* gaseous InPhCl2⁺, doublet, cation of: dichloro(phenyl)indium: ωB97X-D3(BJ) central atom–ligand distance d(In–C) 2.156 angstrom, central atom–ligand distance d(In–Cl) 2.270 angstrom, smallest angle between In–C and In–Cl bonds at the same In atom 113 degrees, largest ∠C–In–Cl 117 degrees, Cl–In–Cl angle 130 degrees
* gaseous InMe2(SiMe3)⁻, doublet, anion of: dimethyl(trimethylsilyl)indium: ωB97X-D3(BJ) central atom–ligand distance d(In–C) 2.224 angstrom, In–Si interatomic distance 2.582 angstrom, C–In–C angle 108 degrees, smallest angle between In–C and In–Si bonds at the same In atom 110 degrees, largest ∠C–In–Si 111 degrees
* gaseous InMe2(NMe3)⁻, singlet, anion of: dimethyl(trimethylamine)indium: ωB97X-D3(BJ) central atom–ligand distance d(In–C) 2.309 angstrom, In–N interatomic distance 2.811 angstrom, C–In–C angle 96 degrees, C–In–N valence angle 85 degrees
* gaseous InCp: PBE0-D3(BJ) In-L bond length (L bound through C) 2.616 angstrom, intrinsic atomic orbital charge on the central In 0.35 e, Bader charge of the central In atom 0.53 e
* gaseous InMe2(GeH3): PBE0-D3(BJ) In-L bond length (L bound through C) 2.161 angstrom, In-L bond length (L bound through Ge) 2.611 angstrom, intrinsic atomic orbital charge on the central In 0.82 e, Bader charge of the central In atom 1.03 e
* gaseous In(iBu)3: PBE0-D3(BJ) In-L bond length (L bound through C) 2.190 angstrom, intrinsic atomic orbital charge on the central In 0.87 e, Bader charge of the central In atom 1.20 e
* gaseous InMe2Et⁻, doublet, anion of: ethyldimethylindium: ωB97X-D3(BJ) central atom–ligand distance d(In–C) 2.233 angstrom, smallest angle subtended at indium by two bonded carbon atoms 107 degrees, widest angle at indium between two In–C bonds 108 degrees
* gaseous [In(vinyl)Cl2]2: PBE0-D3(BJ) In-L bond length (L bound through C) 2.109 angstrom, shortest In-Cl bond in the coordination sphere of the central atom 2.327 angstrom, d<sub>max</sub>(In-Cl), center to ligand 2.548 angstrom, intrinsic atomic orbital charge on the central In 0.92 e, Bader charge of the central In atom 1.51 e, interatomic distance between the two central atoms 3.646 angstrom
* In(CH<sub>3</sub>)<sub>3</sub> + HI → In(CH<sub>3</sub>)<sub>2</sub>I + CH<sub>4</sub> (gas-phase protonolysis): ωB97X-D3(BJ) In–C bond distance (reacting bond, first reactant) 2.15 angstrom, Mayer bond order of the reacting In-C bond in the first reactant 1.03, Hirshfeld charge of In in the first reactant 0.60 e, H–I interatomic distance for the bond undergoing reaction in the second reactant 1.61 angstrom, H–I Mayer bond order in the second reactant (reacting bond) 0.99
* gas-phase protolysis InCp + HCOOH → In(HCOO) + CpH: ωB97X-D3(BJ) In–C bond distance (reacting bond, first reactant) 2.59 angstrom, Mayer bond order of the reacting In-C bond in the first reactant 1.35, Hirshfeld charge of In in the first reactant 0.23 e, H–O interatomic distance for the bond undergoing reaction in the second reactant 0.97 angstrom, H–O Mayer bond order in the second reactant (reacting bond) 0.95
* gaseous InMe2(OSiH3), name: dimethyl(siloxo)indium: ωB97X-D3(BJ) central atom–ligand distance d(In–C) 2.121 angstrom, In–O interatomic distance 2.012 angstrom, C–In–C angle 141 degrees, smallest angle between In–C and In–O bonds at the same In atom 108 degrees, largest ∠C–In–O 111 degrees
* gaseous In(vinyl)3⁻, doublet, anion of: trivinylindium: ωB97X-D3(BJ) central atom–ligand distance d(In–C) 2.198 angstrom, smallest angle subtended at indium by two bonded carbon atoms 108 degrees, widest angle at indium between two In–C bonds 111 degrees
* gaseous In(tBu)2⁺, singlet, cation of: bis(tert-butyl)indium: ωB97X-D3(BJ) central atom–ligand distance d(In–C) 2.128 angstrom, C–In–C angle 180 degrees
* gaseous InMe(OMe)⁺, singlet, cation of: methoxo(methyl)indium: ωB97X-D3(BJ) central atom–ligand distance d(In–C) 2.075 angstrom, In–O interatomic distance 1.882 angstrom, C–In–O valence angle 173 degrees
* product complex of the vapor-phase ligand redistribution In(CH<sub>3</sub>)<sub>3</sub> + Zn(C<sub>2</sub>H<sub>5</sub>)<sub>2</sub> → In(C<sub>2</sub>H<sub>5</sub>)(CH<sub>3</sub>)<sub>2</sub> + Zn(C<sub>2</sub>H<sub>5</sub>)(CH<sub>3</sub>), singlet spin state: ωB97X-D3(BJ) r_In–C (bond cleaved in the reaction) 2.76 angstrom, Mayer bond order of the In–C bond broken in the reaction 0.11, r_Zn–C (bond cleaved in the reaction) 2.91 angstrom, Mayer bond order of the Zn–C bond broken in the reaction 0.06, In–C separation for the bond created by the reaction 2.19 angstrom, Mayer bond order for the indium–carbon bond established in the course of the reaction 0.92
* gaseous In(CF3)⁺, doublet, cation of: (trifluoromethyl)indium: ωB97X-D3(BJ) In–C interatomic distance 2.799 angstrom